With ωB97M-V//ωB97X-D3(BJ), we obtain for the gas-phase dissociation YCl2(NCO)⁻ → YCl(NCO) + Cl⁻ (remark: not checked against measurements) a dissociation energy at 0 K of 3.26 eV.
Calculations on Se on Si's site next to interstitial O in diamond cubic Si (Fd-3m) (net spin 1 μB at charge +1 and 0 μB at charge 0) with DD-r2SCAN (remark: such values missed their lab check) yield a vertical emission energy if radiative (electron capture at charge +1) of 0.21 eV, a vertical photoionization energy (electron release from charge 0) of 0.25 eV, a vertical emission energy if radiative (hole capture at charge 0) of 0.90 eV and a vertical photoionization energy (hole release from charge +1) of 0.94 eV.
With LAK on r2SCAN geometries, we obtain for an In atom (bonded to 6 O; 2.82 Å from the defect) at interstitial H (charge -1; as a hydroxyl; nearest metals Zn at 2.4 Å, Zn at 2.5 Å, Ga at 2.5 Å, Ga at 2.5 Å and In at 2.8 Å) in a-InGaZnO4 (remark: such values missed their lab check, which had only other elements; a learned potential made the glass; metals trap two of the electrons, and in HSE06 such forms are almost never as stable as charge +1) a quadrupole coupling C_Q of ¹¹⁵In of 128 MHz.
With r2SCAN+rVV10 on rescaled rev-vdW-DF2 geometries, we obtain for Hf_Si in PtSi(011) (Si termination, depth 1.9 Å) (lattice parameters b < a < c) (remark: the same calculation in rev-vdW-DF2 missed its lab check on pure metals) a substitution energy (Hf taken from solid Hf, Si returned to solid Si) of 0.19 eV and a segregation energy (from the like site 5.1 Å deep, negative if this site is favored) of 0.06 eV.
Calculations on the reaction Ru(acac)2(CO)* → Ru(acac)2* + CO* on Ru(0001) (acac: acetylacetonate) with r2SCAN+rVV10//rev-vdW-DF2 (remark: this method puts whole depositions too far uphill) yield a reaction energy (each species adsorbed separately) of -0.13 eV.
With r2SCAN+rVV10, we obtain for a free-standing wurtzite (P6_3mc) GaN(11-20) slab with 3 cation layers (uncovered surfaces) (remark: the same calculation in HSE06 missed its lab check; the k-mesh can miss a band edge) an ionisation energy (from the bulk band edge, mean of both faces) of 5.86 eV.
With PBE0-D3(BJ)/SMD//B3LYP-D4, we obtain for the aqueous cleavage of the Ge-H bond of GeH2(GeH3)-H (a cluster model of germanium) by F⁻ (3 further explicit waters, etchant at 1 mol/L, direct path with no adduct) (remark: this method missed its lab check; ωB97M-V's barriers for Ge and SiGe are far above those from measured etch rates) a Gibbs energy barrier at 25 °C (largest rise from the reactants or any minimum reached first) of 166.9 kJ/mol and a log10 of the Eyring rate per bond in s⁻¹ (25 °C, 1 mol/L of etchant) of -16.4.
With DFT-HSE06, we obtain for nitrogen incorporated in place of oxygen in an amorphous oxide of In, Ga and Zn in the atomic ratio 2:1:2 (original O-site coordination: 1 Zn + 2 In at 1.98, 2.08 and 2.09 Å, respectively) (remark: a learned potential made the glass; not checked against measurements, and a related check on crystals missed; a single hole may be bound too weakly; one site in one model) an effective correlation energy U of 0.37 eV.
With scalar-relativistic MP2, we obtain for an isolated pair of neutral Zn and Ga atoms (lowest electronic state found, relative to the separate atoms) (remark: not checked against measurements) an interaction energy (2.4 Å apart) of -0.168 eV.
With harmonic transition-state theory on optB88-vdW//rev-vdW-DF2, we obtain for the reaction CuCl* + Zn* → ZnCl* + Cu* on Cu(111) (remark: the same calculation in rev-vdW-DF2 missed its lab check on barriers; the saddle is only one stage's, and another may be higher; DFT didn't follow the whole path) a log10 of the backward rate constant in s⁻¹ (300 °C, per site at unit coverages) of 11.8.
Calculations on a neutral C atom interacting with a neutral Cr atom in vacuum (different orbitals for different spins, lowest state found) with scalar-relativistic r2SCAN yield a net number of unpaired spins (0.35 Å apart) of 0.00, a net number of unpaired spins (0.4 Å apart) of 0.00, a net number of unpaired spins (0.45 Å apart) of 0.00, a net number of unpaired spins (0.5 Å apart) of 2, a net number of unpaired spins (0.6 Å apart) of 2 and a net number of unpaired spins (0.7 Å apart) of 4.
With DFT-r2SCAN, we obtain for an O atom (bonded to 1 In, 2 Ga and 1 Zn; 3.40 Å from the defect) at interstitial H (charge +1; as a hydroxyl; nearest metals Ga at 2.6 Å, In at 2.6 Å, Ga at 2.7 Å, In at 2.8 Å and In at 3.0 Å) in amorphous In-Ga-Zn oxide (In:Ga:Zn = 2:3:1) (remark: not checked against measurements; a learned potential made the glass; without the cell's charged background, about 0.2 eV higher per unit of positive charge; with the core hole its sign may differ) an initial-state O 1s binding-energy shift (relative to its element's mean in the defect-free film) of 0.47 eV and an initial-state O 1s binding-energy shift (relative to the same atom without the defect) of 0.06 eV.
With LAK on r2SCAN geometries, we obtain for a Ga atom (bonded to 4 O; 3.40 Å from the defect) at an O vacancy (charge +2; the missing O was bonded to 3 Ga; nearest metals Ga at 2.1 Å, Ga at 2.1 Å, Ga at 2.3 Å, Ga at 2.7 Å and Ga at 3.1 Å) in a-Ga2O3 (remark: such values missed their lab check; a learned potential made the glass) a quadrupole coupling C_Q of ⁷¹Ga of -24.1 MHz.
With DFT-r2SCAN, we obtain for a Zn atom (bonded to 4 O; 3.52 Å from the defect) at an O vacancy holding one H (charge +1; as H on metal; the missing O was bonded to 1 In and 3 Zn; nearest metals Zn at 1.9 Å, Zn at 2.0 Å, In at 2.3 Å, Zn at 2.4 Å and Zn at 3.1 Å) in amorphous In-Zn oxide (In:Zn = 1:3) (remark: such values missed their lab check; a learned potential made the glass) a quadrupole coupling C_Q of ⁶⁷Zn of 21.0 MHz and a field-gradient asymmetry η of 0.62.
Calculations on the band of the C-H stretch of CH bonded to three C (mixed with the motion of the slab's own bonds; 16 modes per cell) on diamond(100)-(2×1), with one H on each dimer atom (1.0 nm² supercell) with DFT-PBEsol yield a mean length of the stretching bonds of 1.106 Å.
Calculations on an O atom (bonded to 2 In and 1 Ga; 3.67 Å from the defect) at interstitial H (charge +1; as a hydroxyl; nearest metals Zn at 2.4 Å, Zn at 2.5 Å, Ga at 2.6 Å, In at 2.7 Å and In at 2.8 Å) in amorphous In-Ga-Zn oxide (In:Ga:Zn = 4:2:3) with LAK on r2SCAN geometries (remark: such values missed their lab check; a learned potential made the glass) yield a quadrupole coupling C_Q of ¹⁷O of 4.75 MHz.
Calculations on amorphous Ru70Ta30 with an Ru vacancy (sample mean, one value per site) with PBEsol on r2SCAN geometries (remark: not checked against measurements; a learned potential made the glass; sites were chosen for an easy hop of the host's atom) yield a formation energy (against bulk Ru) of 1.97 eV.
Calculations on gaseous ZrEt4 (name: tetraethylzirconium) with binary-encounter-Bethe (BEB) theory on Hartree-Fock orbitals with an ωB97M-V threshold (remark: not checked against measurements; Hartree-Fock's electronic state may differ from DFT's) yield a total electron-impact ionization cross section at 70 eV of 28.3 Å², a total electron-impact ionization cross section at 100 eV of 27.3 Å², a total electron-impact ionization cross section at 200 eV of 21.3 Å², a total electron-impact ionization cross section at 500 eV of 12.4 Å² and a total electron-impact ionization cross section at 1000 eV of 7.46 Å².
With scalar-relativistic r2SCAN, we obtain for an isolated pair of neutral Pd and Ta atoms (lowest electronic state found, positive if the Ta end is positive) a dipole moment (0.9 Å apart) of 2.89 D, a dipole moment (1 Å apart) of 2.89 D, a dipole moment (1.1 Å apart) of 2.79 D, a dipole moment (1.2 Å apart) of 1.88 D, a dipole moment (1.3 Å apart) of 1.02 D and a dipole moment (1.4 Å apart) of 1.11 D.
Calculations on the reaction O-H* + Hf(NMe2)4 → O-Hf(NMe2)3* + HNMe2 (Hf(NMe2)4 = tetrakis(dimethylamido)hafnium) at a full inhibitor layer of butylphosphonic acid (bound by BuPO3H2 + OH* → PC4H10O3* + H2O; 3.4 per nm²) on amorphous SiO2 with 4.1 OH/nm² (1.45 nm² surface unit cell) with HSE06-D3(BJ)//r2SCAN+rVV10 (remark: not checked against measurements; from a constrained structure, not a true saddle; one patch of a glass that a learned potential made; the slab has a lower form) yield a transition-state energy (relative to the separated reactants) of 4.17 eV and an activation barrier (from the adsorbed state) of 4.99 eV.
Calculations on an O atom (bonded to 2 In and 1 Ga; 1.77 Å from the defect) at interstitial H (charge +1; as a hydroxyl; nearest metals Ga at 2.4 Å, In at 2.6 Å, In at 2.6 Å, In at 2.9 Å and Ga at 3.2 Å) in amorphous 4:1:1 indium-gallium-zinc oxide with DFT-r2SCAN (remark: not checked against measurements; a learned potential made the glass; without the cell's charged background, about 0.2 eV higher per unit of positive charge; with the core hole its sign may differ) yield an initial-state O 1s binding-energy shift (relative to its element's mean in the defect-free film) of -0.23 eV and an initial-state O 1s binding-energy shift (relative to the same atom without the defect) of 0.29 eV.
Calculations on an O atom (bonded to 2 In and 2 Zn; 4.00 Å from the defect) at an O vacancy (charge 0; the missing O was bonded to 2 In and 1 Ga; nearest metals In at 1.7 Å, In at 1.8 Å, Ga at 2.2 Å, In at 3.6 Å and Zn at 3.8 Å) in amorphous 10:1:1 indium-gallium-zinc oxide with DFT-r2SCAN (remark: such values missed their lab check; a learned potential made the glass; it may ionize in a larger cell) yield a quadrupole coupling C_Q of ¹⁷O of 2.46 MHz and a field-gradient asymmetry η of 0.34.
Calculations on the gas-phase oxidative addition Pt(CH3)2(cod) + H2 → PtH2(CH3)2(cod) (cod: 1,5-cyclooctadiene) with r2SCAN-D4//ωB97X-D3(BJ) (remark: the same calculation in ωB97M-V missed its lab check on transition metals' reaction enthalpies; the path may end in a higher isomer of the product) yield a reaction enthalpy at 298 K of 56.3 kJ/mol.
Calculations on e + WHCl → Cl + WH+ + 2e (dissociative ionization, gas phase) with PBE0-D3(BJ)//ωB97X-D3(BJ) (remark: not checked against measurements) yield a thermochemical threshold energy at 0 K of 12.44 eV.
Calculations on the gas-phase dissociative electron attachment e⁻ + AsH2Ph → AsH2 + Ph⁻ with PBE0-D3(BJ)//ωB97X-D3(BJ) (remark: not checked against measurements) yield a thermochemical threshold energy at 0 K of 2.13 eV.
Calculations on monoclinic molybdenum oxytribromide (P21/c) with r2SCAN+rVV10//rev-vdW-DF2 (remark: open d shells are described poorly without a U; only collinear orders in a small cell were searched) yield a net magnetic moment per formula unit of 0.00 μB and a largest atomic moment of 0.80 μB.
With LAK, we obtain for monoclinic I3La4Si4 (C2/m) (structure optimized with r2SCAN, axes chosen so that a > c > b) (remark: without dispersion, so weakly bound layers or chains may lie too far apart) a product ρλ of resistivity and mean free path (constant mean free path, from the conductivity's mean over directions) of 77.5 ×10⁻¹⁶ Ω m².
Calculations on the reaction SiF2Cl(g) + e⁻ → SiF2⁺(g) + Cl⁻(g) + e⁻ with r2SCAN-D4//ωB97X-D3(BJ) (remark: not checked against measurements) yield a thermochemical threshold energy at 0 K of 9.86 eV.
Calculations on the cleavage reaction N2H4(a) → 2 NH2(a) on the NH-covered Rh(111) facet (4.0 NH per square nanometre) (1.01 nm² surface supercell) with rev-vdW-DF2 yield a N-N distance in the transition state (breaking bond) of 1.96 Å, a magnitude of the transition state's imaginary frequency (rigid slab) of 280 cm-1, a net Bader charge on the adsorbate in the transition state of -0.08 e and a zero-point correction to the forward barrier of -0.11 eV.
With ωB97M-V//ωB97X-D3(BJ), we obtain for the loss of H⁻ from BH(NH3) on gas-phase electron attachment to leave neutral B(NH3) (remark: not checked against measurements; a ground state's spin is unsure) a thermochemical threshold energy at 0 K of 2.91 eV.
Calculations on the W(110)-mediated dissociation AlH(N(CH3)3)_ad → Al(N(CH3)3)_ad + H_ad with harmonic transition-state theory on RPBE//rev-vdW-DF2 yield a log10 of the forward rate constant in s⁻¹ (200 °C) of 12.4, a log10 of the forward rate constant in s⁻¹ (300 °C) of 12.6, a log10 of the forward rate constant in s⁻¹ (400 °C) of 12.7 and a log10 of the backward rate constant in s⁻¹ (300 °C, per site at unit coverages) of 10.7.
Calculations on the third transition state in the aqueous cleavage of the Si-N bond of Si(NH2)2(OH)-NHSiH3 (a cluster model of silicon nitride) by water (helped by acetic acid) (3 further explicit waters, etchant at 1 mol/L, associative path; at this point: 2 H transfers) with ωB97M-V/SMD//B3LYP-D4 yield a Si-N Wiberg bond order (bond to the leaving group) of 0.76, an intrinsic atomic orbital charge on the central Si of 1.77 e and an intrinsic atomic orbital charge on the leaving N of -1.18 e.